Simulation summary

Formula	Space group	Case	Method	Result
TaNiSi	P-62m	on the lattice of ZrNiSi	HSE06	density of states within about 0.2 eV of the Fermi level 0.495 states/eV per atom
hexagonal Zr$_3$Ti$_3$Si$_2$P	P$\bar{6}$2m, #189	-	PBEsol	density of states within about 0.2 eV of the Fermi level 0.373 states/eV per atom; shear modulus (Hill average) 97.73 GPa; Young's modulus (Hill average) 242.1 GPa; elastic constant C11 285.2 GPa; elastic constant C12 82.16 GPa; elastic constant C13 107.4 GPa
hexagonal HfGe	P6$_3$/mmc, #194	wurtzite-type initial configuration	HSE12s	density of states within about 0.2 eV of the Fermi level 0.133 states/eV per atom
hexagonal Hf$_2$Ti$_2$Al$_3$	P6/mmm, #191	-	SCAN	density of states within about 0.2 eV of the Fermi level 0.480 states/eV per atom
rhombohedral ordered In$_{0.8}$Ga$_{0.2}$As$_{0.2}$Sb$_{0.8}$	R3m, #160	-	rMS-RPBEl	density of states within about 0.2 eV of the Fermi level 0.049 states/eV per atom
rock-salt HfC	Fm-3m	+1% uniaxial strain along [110]	PBEsol	density of states within about 0.2 eV of the Fermi level 0.144 states/eV per atom; Drude plasma energy (mean over directions) 3.546 eV; resistivity times mean free path, ρλ (mean over directions) 26.79 10⁻¹⁶ Ω m²; energy relative to the unstrained cell 1.623 meV/atom; uniaxial stress, positive in tension 4.321 GPa
rhombohedral ordered In$_{0.5}$Ga$_{0.5}$P$_{0.5}$Sb$_{0.5}$	R3m, #160	-	HSE06	density of states within about 0.2 eV of the Fermi level 0.035 states/eV per atom
tetragonal BaMgRh$_2$N$_2$	P4/mmm, #123	fixed CaMgRh$_2$N$_2$ cell	PBEsol	density of states within about 0.2 eV of the Fermi level 0.680 states/eV per atom
trigonal ordered GaP$_{0.5}$Sb$_{0.5}$	P3m1, #156	-	r²SCAN+SOC	density of states within about 0.2 eV of the Fermi level 0.022 states/eV per atom
CaRu2GeAs	I4mm	-	PBEsol	density of states within about 0.2 eV of the Fermi level 0.551 states/eV per atom; shear modulus (Hill average) 61.59 GPa; Young's modulus (Hill average) 157.8 GPa; elastic constant C11 219.0 GPa; elastic constant C12 88.50 GPa; elastic constant C13 78.22 GPa
tetragonal TiNbVBi	I4/mmm, #139	biaxially strained by +1% in the (100) plane, cell otherwise fixed	PBEsol	density of states within about 0.2 eV of the Fermi level 0.759 states/eV per atom; energy relative to the unstrained cell 3.357 meV/atom; mean in-plane stress, positive in tension 2.960 GPa
hexagonal KTlSi	P$\bar{6}$m2, #187	-	GAM	density of states within about 0.2 eV of the Fermi level 0.098 states/eV per atom; shear modulus (Hill average) 13.67 GPa; Young's modulus (Hill average) 33.90 GPa; elastic constant C11 70.29 GPa; elastic constant C12 21.89 GPa; elastic constant C13 1.77 GPa
Sr2BiSb2	Immm	-	HSE06	density of states within about 0.2 eV of the Fermi level 0.341 states/eV per atom
orthorhombic MoAl	Pmma, #51	-	r²SCAN+rVV10	density of states within about 0.2 eV of the Fermi level 0.530 states/eV per atom; mean Fermi velocity 5.454 10⁵ m/s
WAlO4	Cmmm	+2% biaxial strain in the (001) plane	LDA	density of states within about 0.2 eV of the Fermi level 0.226 states/eV per atom; energy relative to the unstrained cell 12.40 meV/atom; mean in-plane stress, positive in tension 10.35 GPa
AlB2-type tantalum diboride	P6/mmm, #191	[11$\bar{2}$0] axis strained uniaxially by -2%	MS2	density of states within about 0.2 eV of the Fermi level 0.334 states/eV per atom; mean Fermi velocity 8.856 10⁵ m/s